DFT results

| Compound | Space group | Case | Functional | Remark | Result |
|---|---|---|---|---|---|
| CaMgSe₂ | P4/mmm | - | r2SCAN | - | effective mass of electrons 0.29 m_0 |
| HgMn3S2Te2 | R3m | on the lattice of HgZn3S2Te2 | r2SCAN | without LO-TO splitting | maximum zone-center phonon frequency (no LO-TO splitting) 331 1/cm |
| CsH₂I | Pmmn | (001) biaxial strain, ε_∥ = +2.4%, ε_⊥ = 0 | GW (G0W0@LDA) | - | theoretical direct band gap 6.548 eV |
| Pb2Ge3C | Cm | at 4 GPa | r2SCAN | - | mean density of states in a window of roughly ±0.2 eV centred on E_F 0.102 states/eV per atom |
| RbPtO₆I | P312 | biaxial ε_∥ = +1.6%, (112̄0) plane | MGGAC | - | theoretical E_gap 2.96 eV |
| V₃Mo₅ | P4/mmm | biaxial ε_∥ = -1.5%, (001) plane | r2SCAN | - | mean density of states in a window of roughly ±0.2 eV centred on E_F 0.535 states/eV per atom; total energy per atom referenced to zero strain 9.845 meV/atom; mean in-plane stress (negative in compression) -7.582 GPa |
| BaSeBr | Immm | - | PBEsol | - | θ_D from the mean sound velocity 115.5 K |
| SrBr2 | Fm-3m | on the lattice of BaBr2 | LDA | without LO-TO splitting | maximum zone-center phonon frequency (no LO-TO splitting) 94 1/cm |
| ordered Mg₀.₂₅Zn₀.₇₅Te | Amm2 | - | r2SCAN | without LO-TO splitting | maximum zone-center phonon frequency (no LO-TO splitting) 281 1/cm |
| cadmium carbodiimide | R3̄m | +3.6% shear, axes [112̄0] and [11̄00] | r2SCAN+D3(BJ) | without LO-TO splitting | maximum zone-center phonon frequency (no LO-TO splitting) 2053 1/cm |
| aluminium monotelluride | Fm3̄m | under uniaxial strain of +0.75% in the [001] direction | HSE06 | - | mean density of states in a window of roughly ±0.2 eV centred on E_F 0.423 states/eV per atom; Fermi velocity averaged over the Fermi surface 10.03 10⁵ m/s; total energy per atom referenced to zero strain 0.498 meV/atom; uniaxial stress σ (positive in tension) 0.655 GPa |
| TiNb₂Al₉ | Fmmm | - | r2SCAN | - | mean density of states in a window of roughly ±0.4 eV centred on E_F 0.266 states/eV per atom; Γ-point frequency of the computational cell's topmost phonon branch 385.4 1/cm; E_mix (ref. TiAl₃ and NbAl₃, both I4/mmm) 1.969 meV/atom |